First-principles data

At the r2SCAN+rVV10 level, an SnS-type monolayer of SnS (at +2% strain along the armchair axis with the other axis held, uniform polarization reversal at fixed lattice, s is the path length over all atoms) (remark: not checked against measurements) shows a total energy at path coordinate s = 0.15 Å referenced to the starting point of 27.9 meV per 4-atom cell, a total energy at path coordinate s = 0.32 Å referenced to the starting point of 100.2 meV per 4-atom cell, a total energy at path coordinate s = 0.49 Å referenced to the starting point of 131.1 meV per 4-atom cell, a total energy at path coordinate s = 0.67 Å referenced to the starting point of 107.1 meV per 4-atom cell and a total energy at path coordinate s = 0.85 Å referenced to the starting point of 89.2 meV per 4-atom cell.